DFT results

## Ge2SiC (P3m1, trigonal)
GGA-PBE results
DOS near E_F (about ±0.2 eV): 0.148 states/eV per atom
average electron speed at the Fermi level: 3.948 10⁵ m/s